PBE run on Ru₂CaSrO₆ (I4̄2m, no. 121), biaxially strained by +2.4% in the (001) plane, cell otherwise fixed finished: net magnetization = 0.39 μ_B/atom
vdW-DF-cx run on Zn₃MnSeTe₃ (Amm2, no. 38), external pressure of 4 GPa finished: net magnetization = 0.62 μ_B/atom